Calculated properties

At the DD-PBE0 on HSE06 geometries level, Zr-site W in monoclinic ZrO$_2$ (P2$_1$/c, no. 14) (charge +1, spin 1/2, about C1 symmetry, nucleus: Zr with 7 O at 2.04 to 2.27 Å, 3.33 Å from the atom with the most spin) shows a local spin population from Voronoi analysis of 0.001 electrons. According to r2SCAN, an In-on-P antisite in InP (M$_{tot}$ = 1 μ_B at q = -1, M$_{tot}$ = 0 μ_B at q = -2) (remark: one charge would lose its carrier to a band; this method missed its lab check) has an ε(-/2-) − E$_v$ of 1.07 eV and an E$_c$ − ε(-/2-) of -0.04 eV. At the ωB97M-V/SMD//B3LYP-D4 with no outer waters level, [In(C$_5$H$_8$NO$_2$)(H$_2$O)$_4$]²⁺ in aqueous solution (octahedral, singlet, ligand bound by 1 amine N and 1 carboxyl O; ligand, in any protonation state: L-prolinate) shows an intrinsic atomic orbital (IAO) charge of the In atom of 1.66 e, an intrinsic atomic orbital charge on the L-prolinate ligand of -0.42 e, an IAO group charge averaged over the water ligands of 0.19 e and a q$_{IAO}$(most positive H) of 0.447 e. At the optB88-vdW//rev-vdW-DF2 level, Al(C$_2$H$_5$)Cl$_2$ on the θ-CuAl$_2$(101) surface terminated by Al and Cu (remark: the same calculation in rev-vdW-DF2 missed its lab check) shows an energy of adsorption (negative = exothermic) of -1.54 eV and a formation energy ΔE$_f$ with respect to solid aluminum and gaseous CH$_4$, HCl and H$_2$ of -2.55 eV. At the DD-PBE0 on r2SCAN geometries level, a single Co impurity atom in glassy SiO$_2$ with 1 OH group to 6 Si (mean of per-cell minimum-energy sites) (remark: not checked against measurements; the glass is a bond-switching model; charge or spin leaves the guest in some cells; an electronic state is unsure; this method may prefer other sites; inside a band) shows an ε(3+/2+) − E$_v$ of -0.13 eV. At the PBEsol on rescaled r2SCAN geometries level, a free-standing 1.09 nm thick (112) film of NbP (I41md) (10 atomic layers, unlike faces with the top one Nb-terminated, with 3.4 O atoms/nm² adsorbed in an ordered layer on the top face, 300 K, current along [11-1]) (remark: not checked against measurements; for the clean film: functionals differ widely on its moments) shows a ballistic conductance normalised by that of the bare film for the same transport direction of 0.959. According to DD-PBE0 on HSE06 geometries, Sc on Hf's site next to Si on Hf's site in HfO2 (Pca21) (charge -2, spin 1/2, about C1 symmetry, nucleus: O with 1 Si at 1.68 Å and 2 Hf at 2.17 to 2.22 Å, 1.68 Å from the atom with the most spin) (remark: the electron may be partly the host's own; the sign means little, as η is near 1) has a ¹⁷O C$_Q$ of 3.13 MHz. According to r2SCAN+rVV10//rev-vdW-DF2, the reaction Ti(CH3)2Cp2* → Ti(CH3)2(Cp)* + (Cp)* on Si-terminated C49-TiSi2(021) (axes a < c < b) (remark: this method puts whole depositions too far uphill) has a Δ$_r$E for separately adsorbed species of -0.02 eV. At the rev-vdW-DF2 level, N-terminated ε-TaN(10$\bar{1}$1) with Ta in place of one N atom 2.4 Å below the surface (relaxed Ta position: off-site) (remark: metastable, as a structure with a displaced host atom lies over 1 eV lower) shows a Ta height above the topmost atoms of the clean surface of -1.11 Å, an off-center displacement of Ta of 1.35 Å, a distance from the tantalum atom to its nearest nitrogen neighbor of 2.14 Å, an interatomic distance between Ta and the closest other Ta of 2.43 Å, a Bader charge of the tantalum atom of 0.65 e and a largest host-lattice atomic displacement u$_{max}$ of 1.18 Å. At the r2SCAN with half a core hole level, an O atom (neighbours Ga at 1.82 Å (which has 4 O), Ga at 1.85 Å (4 O), Zn at 1.97 Å (4 O)) in amorphous InGaZnO_x (In/Ga/Zn molar ratio 1/2/1) (non-defective cell, melt-quench realization 5, spectrum broadened by 1 eV, photon energies calibrated using the experimental ZnO peak) (remark: not checked against measurements; a learned potential made the glass) shows a maximum cross-section σ$_{max}$ of the 1st of 4 O K-edge absorption peaks of 1.10 Mb, an O K-edge XAS peak cross-section (peak 2 of 4) of 1.14 Mb, an oxygen K-edge X-ray absorption cross section at peak 3 of 4 of 0.89 Mb and a photoabsorption cross-section σ at O K-edge peak 4 of 4 of 0.56 Mb. At the transition-state theory on ωB97M-V//r2SCAN+rVV10 level, the reaction Hf-O-H* + ZrCl4 → Hf-O-ZrCl3* + HCl (next cycle's ligand exchange; following O-H* + HfCl4 → O-HfCl3* + HCl and then O-HfCl3* + H2O → O-HfCl2(OH)* + HCl and then O-HfCl2(OH)* + H2O → O-HfCl(OH)2* + HCl and then O-HfCl(OH)2* + H2O → O-Hf(OH)3* + HCl; the grafted Hf is bonded to one O and one OH of the surface) on low-cristobalite SiO$_2$(101) with 4.9 single silanol groups per square nanometre (1.63 nm² slab cell) (remark: r2SCAN+rVV10 missed its lab check on barriers; a lower path may exist; the products lie above the transition state) shows a log10[k(100 °C)/s⁻¹], starting from the adsorbed state of -3.5, a log10[k(200 °C)/s⁻¹], starting from the adsorbed state of 0.0, a log10[k(300 °C)/s⁻¹], starting from the adsorbed state of 2.2 and a log10[k(400 °C)/s⁻¹], starting from the adsorbed state of 3.8. According to r2SCAN with half a core hole, an O atom (neighbours Zn at 1.94 Å (which has 4 O), Ga at 1.99 Å (5 O), Zn at 2.16 Å (5 O), In at 2.27 Å (6 O)) in amorphous InGaZnO_x (In/Ga/Zn molar ratio 2/1/3) (non-defective cell, melt-quench realization 6, spectrum broadened by 1 eV, photon energies calibrated using the experimental ZnO peak) (remark: such values missed their lab check; a learned potential made the glass) has an O K-edge absorption onset at a cross section of 0.25 Mb of 531.91 eV, a centroid energy of the O K-edge absorption spectrum between 528 and 548 eV of 538.69 eV, an O K-edge XAS peak position (1st of 2 peaks) of 534.0 eV and an E$_{peak}$ (O K-edge XAS, 2nd of 2 peaks) of 538.6 eV. According to r2SCAN, the 12 non-hydroxyl O atoms (those within 4 Å of the defect) at interstitial H (charge +1; as a hydroxyl; nearest metals Ga at 2.5 Å, In at 2.7 Å, Ga at 2.9 Å, In at 3.1 Å and Zn at 3.1 Å) in amorphous InGaZnO4 (cooled at 3 K/ps) (remark: not checked against measurements; a learned potential made the glass; without the cell's charged background, about 0.2 eV higher per unit of positive charge) has an average initial-state O 1s BE shift vs. the same atoms in the defect-free cell of 0.11 eV. According to r2SCAN, As-site O next to an As-on-Ga antisite in GaAs (charge +1, C3v symmetry, atom: the defect's O, with 3 Ga as neighbours) has a largest wavenumber from the one-atom partial Hessian (rest of the lattice frozen) of 407 cm^-1, a middle principal Einstein frequency of the atom with the rest of the lattice held fixed of 406 cm^-1 and a lowest principal Einstein frequency of the atom with the rest of the lattice held fixed of 260 cm^-1. At the harmonic transition-state theory on r2SCAN+rVV10//rev-vdW-DF2 level, the reaction MoH2(Cp)* → MoH(Cp)* + H* on Mo/Si-terminated tetragonal MoSi2(110) (remark: the same calculation in rev-vdW-DF2 missed its lab check on barriers) shows a log10(k$_f$/s⁻¹) at 200 °C of 9.6, a log10(k$_f$/s⁻¹) at 300 °C of 10.3, a log10(k$_f$/s⁻¹) at 400 °C of 10.7 and a base-10 logarithm of the per-site reverse rate constant in s⁻¹ at 300 °C and unit coverages of 8.5. According to r2SCAN, silicon and tin co-doped ZrO$_2$, antipolar orthorhombic phase (Pbca), at 6.25% and 6.25% of cation sites, respectively (stress-free, Zr$_{28}$Si$_2$Sn$_2$O$_{64}$ SQS supercell, one configuration) (remark: not checked against measurements; the monoclinic phase is strongly distorted; a more distorted form of the stress-free monoclinic phase is lower) has a ΔE relative to the monoclinic phase of 68.3 meV per formula unit. According to r2SCAN, an O atom (neighbours Ga at 1.89 Å (which has 4 O), Ga at 1.90 Å (4 O), Ga at 1.99 Å (4 O), Zn at 2.48 Å (4 O); 2.62 Å from the defect) at an O vacancy (charge +2; the missing O was bonded to 1 Ga and 3 Zn; nearest metals Ga at 2.2 Å, Zn at 2.7 Å, Zn at 2.8 Å, Zn at 2.8 Å and Zn at 3.1 Å) in Ga-Zn-O in the amorphous phase (Ga:Zn at. ratio 1:1) (remark: not checked against measurements; a learned potential made the glass; includes a lasting rearrangement of the glass; without the cell's charged background, about 0.2 eV higher per unit of positive charge; with the core hole its sign may differ) has an O 1s binding energy shift in the initial-state approximation, relative to the O mean in the pristine film of 1.33 eV and an O 1s binding energy shift without final-state effects, relative to the same atom in the absence of the defect of 1.03 eV. According to r2SCAN, F on O's site in alpha-Al2O3 (R-3c) (net spin 1 μB at charge 0 and 0 μB at charge -1) (remark: one charge is never the lowest (negative U); it has rearranged away from the named sites; such values missed their lab check) has an E(q = 0, R$_{eq}$ of q = -1) − E(q = 0, R$_{eq}$ of q = 0) of 2.64 eV. At the r2SCAN on HSE06 geometries level, Ta on Hf's site next to a vacancy of O in HfZrO4 (Pc) (polar orthorhombic phase, Hf and Zr in alternate (001) planes, charge 0, spin 1/2, on the O site with 2 Hf and 2 Zr at a mean 2.19 Å, about C1 symmetry, nucleus: Hf with 6 O at 2.02 to 2.23 Å, 3.52 Å from the atom with the most spin) shows a local spin population from Voronoi analysis of 0.019 electrons. At the HSE06-D3(BJ)//r2SCAN+rVV10 level, the etch reaction SnO2(s) + 4 iPrOH(g) → Sn(OiPr)4(g) + 2 H2O(g) of bulk SnO2 (P42/mnm) (remark: only r2SCAN+rVV10 has a lab check's verdict) shows a ΔE$_{overall}$ per atom removed of 1.91 eV. According to optB88-vdW//rev-vdW-DF2, the reaction Rh(EtCp)(chd)* + O* → Rh(cyclo[CH2CHCHCHCHCH])(EtCp)* + OH* on Rh(100) (chd: 1,3-cyclohexadiene) (remark: this method puts whole depositions too far uphill; an adsorbate's ring lies on the surface, and has nearly left its metal) has a Δ$_r$E for separately adsorbed species of -3.36 eV. According to RPBE//r2SCAN+rVV10, the reaction Si(SiH3)4(g) → Si(SiH3)3* + SiH3* (dissociative adsorption) at two bonded surface atoms (bare Si and bare Si) on otherwise hydrogen-terminated Si(110) surface (periodic cell with a 1.25 nm² cross section) (remark: r2SCAN+rVV10 missed its lab check on barriers) has an E$_a$ (from the adsorbed state) of 0.83 eV, an energy of the transition state with respect to the infinitely separated reactants of 1.20 eV, a backward energy barrier of 1.81 eV and a largest energy rise from any state to any later state along the reaction coordinate of 1.20 eV. According to rev-vdW-DF2//r2SCAN+rVV10, the ligand transfer F* + HCl → Cl* + HF, which hands Cl to the added Zn atom (originally bonded to 5 F) on ZnF$_2$(110) with an extra ZnF$_2$ formula unit (lateral cell area of 1.65 nm²) (remark: not checked against measurements) has an adsorption energy of the unreacted molecule (negative = exothermic) of -0.59 eV, a reaction energy before product desorption, relative to the separated reactants of -0.89 eV and a reaction energy from the separated reactants to the separated products, in the surface's lowest form found of -0.43 eV. According to HSE06 on r2SCAN geometries, Zn on Al's site at the As core of the 90° Shockley partial in AlAs (F-43m) (Burgers vector 1/6⟨112⟩, line along ⟨110⟩, glide plane (111), core structure: glide set, with the double-period reconstruction, one defect per 16.1 Å of line) (remark: the same calculation in r2SCAN missed its lab check in Si; includes the potential of a charged line, which depends on the cell) has a defect–dislocation interaction energy at defect charge q = -1, with attraction counted as positive of 0.69 eV.